Calculated properties

When NiAs-type MgS (space group P63/mmc) is calculated with DFT-r2SCAN, the magnetic moment is 0.00 μ_B/atom.